First-principles data

We ran GGA-PBEsol on MnFe2Ni9 [P-3m1] (-0.75% biaxial strain in the (0001) plane) and found that its strain perpendicular to the (0001) plane is 0.425 %.